Calculated properties

Crystal	Functional	Vertical distance across the interface [angstrom]
scheelite-type SrMoO4(001) covered by Ir(111)	r2SCAN+rVV10	2.22